Simulation summary

[scalar-relativistic ωB97M-V] isolated system of one neutral aluminum atom and one neutral tungsten atom, lowest electronic state found, spin-unrestricted (remark: unlike r2SCAN's): net number of unpaired spins (1.1 Å apart) = 1
[scalar-relativistic ωB97M-V] isolated system of one neutral indium atom and one neutral thallium atom, lowest electronic state found, spin-unrestricted (remark: unlike r2SCAN's): net number of unpaired spins (0.4 Å apart) = 0.00
[scalar-relativistic r²SCAN] isolated system of one neutral fluorine atom and one neutral gold atom, lowest electronic state found, spin-unrestricted: net number of unpaired spins (0.25 Å apart) = 0.00, net number of unpaired spins (0.3 Å apart) = 0.00, net number of unpaired spins (0.35 Å apart) = 0.00, net number of unpaired spins (0.4 Å apart) = 0.00, net number of unpaired spins (0.45 Å apart) = 0.00, net number of unpaired spins (0.5 Å apart) = 0.00
[scalar-relativistic r²SCAN] isolated system of one neutral tellurium atom and one neutral lanthanum atom, lowest electronic state found, spin-unrestricted: net number of unpaired spins (0.35 Å apart) = 3, net number of unpaired spins (0.4 Å apart) = 1, net number of unpaired spins (0.45 Å apart) = 1, net number of unpaired spins (0.5 Å apart) = 1, net number of unpaired spins (0.6 Å apart) = 3, net number of unpaired spins (0.7 Å apart) = 1
[scalar-relativistic r²SCAN] isolated system of one neutral tellurium atom and one neutral hafnium atom, lowest electronic state found, spin-unrestricted: net number of unpaired spins (1.1 Å apart) = 2, net number of unpaired spins (1.2 Å apart) = 2, net number of unpaired spins (1.3 Å apart) = 2, net number of unpaired spins (1.6 Å apart) = 2
[scalar-relativistic CCSD(T)] an isolated pair of neutral F and Sc atoms, lowest electronic state found, spin-unrestricted (remark: unlike r2SCAN's): net number of unpaired spins (0.9 Å apart) = 0.00, net number of unpaired spins (1 Å apart) = 0.00
[scalar-relativistic CCSD(T)] isolated system of one neutral carbon atom and one neutral silver atom, lowest electronic state found, spin-unrestricted (remark: unlike r2SCAN's): net number of unpaired spins (1.6 Å apart) = 1
[scalar-relativistic MP2] isolated system of one neutral palladium atom and one neutral xenon atom, lowest electronic state found, spin-unrestricted (remark: unlike r2SCAN's): net number of unpaired spins (0.5 Å apart) = 0.00